Simulation summary

formula; space group; system; functional; maximum distance from Os to its first-shell neighbors [Å]; strain along the (001) plane normal [%]
osmium sesquisilicide; Pbcn; under biaxial strain of -1.5% in the (001) plane; DFT-PBEsol; 2.991; 1.189